When the Ta_C defect in 4H-silicon carbide (4H phase, k site of the C sublattice, net charge +1, with off-center relaxation of Ta) is calculated with HSE06 (remark: from a small supercell, whose images affect the defect strongly), the distance r(Ta–Si) to the 4th nearest Si (counting atoms neighbouring Ta or its site before relaxation) is 2.66 Å and the longitudinal spring constant between tantalum and its 4th nearest silicon atom among the neighbors of its relaxed and initial positions is 6.1 eV/Å².
When the Ta_Si defect in c-silicon (q = -1, 2 unpaired spins) is calculated with r2SCAN, the tantalum–silicon distance for the 4 closest silicon neighbors is 2.49 Å and the radial force constant k_r between Ta and each of its 4 nearest Si neighbours is 10.0 eV/Å².